magnesium cadmium sulfide (MgCd3S4) (space group I-42m)
functional: GW (G0W0 from r²SCAN)
computed electronic band gap: 2.98 eV

SrCuCl4 (space group I4/mcm)
functional: SevenNet-l3i5 (machine-learned potential)
remark: not the ground state
elastic stiffness coefficient c44: 8.08 GPa
ν_VRH: 0.352
speed of sound (longitudinal, polycrystalline): 3.914 km/s
speed of sound (shear waves, polycrystal): 1.868 km/s
θD from elastic constants: 212.4 K

NaCl-type SrS, +1.6% axial strain along [111] at fixed cross-section
functional: DD-r²SCANH
computed minimum direct band gap: 4.695 eV
measured: unstrained SrS (NaCl type, Fm-3m): smallest direct gap = 4.83 eV (single crystal, 2 K, direct gap at X point)

SiH3Br (space group Cmc2_1), P = 2 GPa
functional: evGW@r²SCAN
computed minimum direct band gap: 8.185 eV

Ti-Mo-Pt-Al compound TiMoPtAl (space group Pmmm)
functional: SevenNet-0 (machine-learned potential)
lowest ω_opt(Γ) (< 0 if imaginary): 93.24 cm⁻¹

Hg6S2TeSe3 (space group P1)
functional: DFT-PBEsol
bulk modulus B0: 52 GPa

Na3Nb2BiO9 (space group P-3m1)
functional: DFT-PBEsol
ΔHf: -2.04 eV per atom

Ta4WRu3 (space group P4/mmm)
functional: DFT-HSE06
computed electronic band gap: 0.00 eV

cubic perovskite CaSnO3 (space group Pm-3m)
functional: DFT-r2SCAN
remark: without LO-TO splitting
highest Γ-point phonon frequency: 757 cm⁻¹

zirconium palladium antimonide (Zr3Pd4Sb4) (space group I-42m)
functional: MS1
remark: doubtful
hole effective mass mh* harmonically averaged over directions: 0.589 m0

RbHgInF6 (space group P312)
functional: DFT-HSE06
cell volume per atom: 20.2 Å³/atom

cadmium indium aluminum oxide (Cd2In3AlO8) (space group R-3m)
functional: DFT-PBEsol
remark: doubtful
hole effective mass mh* harmonically averaged over directions: 1.578 m0

Zr-Al compound ZrAl7 (space group Fm-3m)
functional: DFT-HSE06
remark: without LO-TO splitting
highest Γ-point phonon frequency: 348 cm⁻¹

Cr3Si-type Mo3Sn
functional: DFT-r2SCAN
electronic density of states near the Fermi level (within about 0.2 eV): 0.554 states/eV per atom

zinc blende MgSe
functional: DFT (LDA)
cell volume per atom: 25.4 Å³/atom

HfTiGe2Te2 (space group P4mm)
functional: DFT-PBEsol
bulk modulus B0: 102 GPa